- Cd2SnSiO6 (space group R3), neutral Cd-on-Sn antisite, 40-atom cell: optB88-vdW net spin moment of the cell 1.999 μB, largest spin moment on one atom 0.222 μB